* KHg2PdF8 in P-1: hybrid DFT (HSE06) calculated band gap 3.28 eV
* Fr4KF5 in I4/m: DFT (r2SCAN) ΔE_hull 22 meV atom⁻¹, ρ_calc 6.27 g cm⁻³, formation energy E_f calculated with spin–orbit coupling (SOC) -2.776 eV per atom